DFT results

aqueous [As(H2PO4)2(OH)4]⁻, octahedral, singlet, ligand bound by 2 phosphoryl O, protonated at phosphoryl O ×4; ligand, in any protonation state: phosphate | B3LYP-D4/C-PCM with no outer waters | r_min(As–O_phosphoryl): 1.870 Å | maximum As–O_phosphoryl distance: 1.943 Å | minimum As–OH bond distance: 1.805 Å | d_max(As–OH): 1.854 Å
β-Ga2O3 (space group C2/m), Mg-Sn pair (Mg_{Ga}–Sn_{Ga}), charge +1, spin 1/2, on the Ga site with 6 O at a mean 2.00 Å and the Ga site with 6 O at a mean 2.00 Å, about C1 symmetry, nucleus: Sn with 6 O at 1.99 to 2.11 Å, part of the defect, 4.82 Å from the atom with the most spin | DD-PBE0 on HSE06 geometries | net unpaired spin inside the atomic Voronoi polyhedron: 0.000 electrons
a-In-Zn-O (cation ratio In:Zn = 1:1), O atom (bonded to 2 In and 2 Zn; 3.64 Å from the defect) at interstitial H (charge -1; as a hydroxyl; nearest metals Zn at 2.3 Å, In at 2.5 Å, Zn at 2.5 Å, Zn at 2.7 Å and In at 3.0 Å) | r2SCAN (remark: such values missed their lab check; a learned potential made the glass; it may ionize in a larger cell; metals trap two of the electrons, and in HSE06 such forms are almost never as stable as charge +1; includes a lasting rearrangement of the glass) | ¹⁷O quadrupole coupling constant (C_Q): -1.06 MHz | EFG asymmetry parameter η: 0.20
polar orthorhombic (Pca21) ZrO2 with Y on 3.12% of the cation sites and H on 1.56% of the anion sites, stress-free, one quasi-random Zr31YO63H cell, single domain, axis 1 the long one and 3 along the polarization as counted from fluorite | HSE06 (remark: not checked against measurements) | C11: 347 GPa | C22: 398 GPa | C33: 392 GPa | C23: 130 GPa | C13: 100 GPa | C12: 134 GPa
shorted metal-ferroelectric-metal structure of Pca2_1 Hf0.5Zr0.5O2(001) with Ti-terminated TiN(111) as top and bottom electrodes, 8 cation planes thick, ordered alloy, rock-salt TiN strained to fit the film, abrupt single-domain model, polarization counted from cubic fluorite, with 1/2 O added for each outermost cation at its top interface | LDA on r²SCAN+rVV10 geometries (remark: not checked against measurements; electrons in the film probably pin an interface's barrier; such voltages were far off in lab checks, mostly with the wrong sign) | (φn^top − φn^bottom)/e at zero displacement field: 0.04 V
a-In-Ga-O (cation ratio In:Ga = 1:5), metal atom (of those within 4 Å) whose 1s level changes most at interstitial H (charge +1) | r²SCAN ΔSCF (remark: not checked against measurements; a learned potential made the glass; without the cell's charged background, about 0.2 eV higher per unit of positive charge; some sites include a lasting rearrangement of the glass) | Ga 2p ⟨ΔEb⟩ over 24 Ga sites (zero at the mean Ga binding energy of the film without defects): 0.17 eV | minimum Ga 2p core-level binding-energy shift over 24 Ga sites (relative to the Ga mean in the defect-free film): -0.31 eV | Ga 2p core-level shift (CLS) from the mean Ga 2p BE of the defect-free film, maximum across the 24 sites that are Ga: 0.86 eV | ΔEB(Ga 2p) relative to the Ga average in the defect-free film (mean of the 16 sites coordinated to 4 O): 0.18 eV | ΔEB(Ga 2p) relative to the Ga average in the defect-free film (mean of the 6 sites coordinated to 5 O): 0.15 eV | In 3d ⟨ΔEb⟩ over 8 In sites (zero at the mean In binding energy of the film without defects): -0.05 eV
gas-phase ligand exchange Nb((CH3)3CN)(N(CH3)2)3 + BCl3 → Nb((CH3)3CN)(N(CH3)2)2Cl + BCl2N(CH3)2 | PW6B95-D3(BJ)//ωB97X-D3(BJ) (remark: not checked against measurements) | enthalpy change at 298 K from the separated reactants to the singlet activated complex of step 2 of 2: -149.8 kJ/mol
HCOOH* dissociation to CHOH* + O* on I/Mo(110) with 5.3 I atoms/nm², 1.12 nm² cell | RPBE//rev-vdW-DF2 (remark: the reactant is unbound in this method, so this means little) | transition-state energy relative to the adsorbed reactant: 0.04 eV
12.5 O per nm² adsorbed on Ge(100)-(2×1) with both atoms of every dimer singly capped by H, 1.28 nm² cell | r²SCAN+rVV10 (remark: a rebuilt layer, which a real surface needn't reach) | mean QTAIM (Bader) atomic charge in the starting surface, surface Ge subsequently bonded to 3 added O: 0.31 e | final-state mean Bader charge of surface germanium bonded to 3 added O: 1.87 e | starting mean length of the surviving Ge–Ge back bonds at surface Ge to which 3 added O will be bonded: 2.447 Å | post-modification average Ge–Ge back-bond distance (unbroken bonds) at surface Ge sites with 3 added O: 2.432 Å
Al3Sc (space group Pm-3m), L12 structure, in tension along [211], other stresses relaxed | r2SCAN | relative change in volume ΔV/V0 under 1% tensile strain: 0.7 % | relative change in volume ΔV/V0 under 2.5% tensile strain: 1.8 % | relative change in volume ΔV/V0 under 5% tensile strain: 3.5 % | relative change in volume ΔV/V0 under 7.5% tensile strain: 5.2 % | relative change in volume ΔV/V0 under 10% tensile strain: 6.7 % | relative change in volume ΔV/V0 under 12.5% tensile strain: 8.2 %
*Al(CH3)3 → *Al(CH3)2 + *CH3 on RhAl(110) (Al/Rh-terminated, Rh precoverage 15.8 nm⁻²), 1.01 nm² cell | harmonic transition-state theory on optB88-vdW//rev-vdW-DF2 (remark: the same calculation in rev-vdW-DF2 missed its lab check on clean surfaces' barriers; a bond is so stretched that an adsorbate may be little more than its pieces; an adsorbed state may be short-lived; it may split as it lands; only an estimate, as no saddle converged; further bonds break past the saddle) | log₁₀ of the forward rate constant kf (s⁻¹) at 200 °C: 11.8 | log₁₀ of the forward rate constant kf (s⁻¹) at 300 °C: 11.9 | log₁₀ of the forward rate constant kf (s⁻¹) at 400 °C: 12.1
Te-substitutional Fe in freestanding ML 2H-MoTe2 | HSE06 (remark: such values missed their lab check) | trap level Et − Ev (+/0): 0.41 eV | trap depth Ec − Et (+/0): 1.15 eV | vacuum-aligned ε(+1/0): -4.80 eV | trap level Et − Ev (0/−): 1.04 eV | trap depth Ec − Et (0/−): 0.53 eV | vacuum-aligned ε(0/-1): -4.18 eV